ωB97M-V/SMD//B3LYP-D4 with no outer waters predicts that [Fe(C6H5O7)(H2O)3] in aqueous solution (octahedral, sextet, ligand bound by 1 alcohol O and 2 carboxyl O, protonated at carboxyl O; ligand, in any protonation state: citrate) has an intrinsic atomic orbital charge on Fe of 1.90 e, an intrinsic atomic orbital charge on the citrate ligand of -2.23 e, a mean intrinsic atomic orbital charge per water ligand of 0.11 e, an intrinsic atomic orbital charge on the most positive H of 0.445 e and a spin population on Fe of 4.30.
ωB97M-V/SMD//B3LYP-D4 with no outer waters gives the aqueous [Fe(SO3)(H2O)5]⁺ ion (octahedral, sextet, ligand bound by 1 O; ligand, in any protonation state: sulfite) an intrinsic atomic orbital charge on Fe of 1.91 e, an intrinsic atomic orbital charge on the SO3 ligand of -1.35 e, a mean intrinsic atomic orbital charge per water ligand of 0.09 e, an intrinsic atomic orbital charge on the most positive H of 0.449 e and a spin population on Fe of 4.32.
ωB97M-V/SMD//B3LYP-D4 with no outer waters predicts that Fe(C6H5O7)(OH)(H2O)2⁻ (aq) (octahedral, sextet, ligand bound by 1 alcohol O and 2 carboxyl O, protonated at carboxyl O; ligand, in any protonation state: citrate) has an intrinsic atomic orbital charge on Fe of 1.87 e, an intrinsic atomic orbital charge on the citrate ligand of -2.39 e, an intrinsic atomic orbital charge on the hydroxide ligand of -0.66 e, a mean intrinsic atomic orbital charge per water ligand of 0.09 e, an intrinsic atomic orbital charge on the most positive H of 0.435 e and a spin population on Fe of 4.28.
ωB97M-V/SMD//B3LYP-D4 with no outer waters predicts that [Fe(CN)2(H2O)4] in aqueous solution (octahedral, quintet, ligand bound by 2 C; ligand, in any protonation state: cyanide) has an intrinsic atomic orbital charge on Fe of 1.35 e, a mean intrinsic atomic orbital charge per CN ligand of -0.83 e, a mean intrinsic atomic orbital charge per water ligand of 0.08 e, an intrinsic atomic orbital charge on the most positive H of 0.429 e and a spin population on Fe of 3.79.
ωB97M-V/SMD//B3LYP-D4 with no outer waters gives aqueous [Fe(HS)(H2O)5]²⁺ (octahedral, sextet; ligand, in any protonation state: sulfide) an intrinsic atomic orbital charge on Fe of 1.77 e, an intrinsic atomic orbital charge on the HS ligand of -0.39 e, a mean intrinsic atomic orbital charge per water ligand of 0.12 e, an intrinsic atomic orbital charge on the most positive H of 0.449 e and a spin population on Fe of 4.21.
ωB97M-V/SMD//B3LYP-D4 with no outer waters predicts that [FeF(OH)(H2O)4] in aqueous solution (octahedral geometry, quintet state) has an intrinsic atomic orbital charge on Fe of 1.40 e, an intrinsic atomic orbital charge on the F ligand of -0.84 e, an intrinsic atomic orbital charge on the hydroxide ligand of -0.80 e, a mean intrinsic atomic orbital charge per water ligand of 0.06 e, an intrinsic atomic orbital charge on the most positive H of 0.424 e and a spin population on Fe of 3.77.